PET-OMAD-S (machine-learned potential) predicts that Ta$_{4}$CS$_{5}$ (C2/m, No. 12) has a lowest optical phonon at the zone centre (negative if imaginary) of 76.88 cm⁻¹.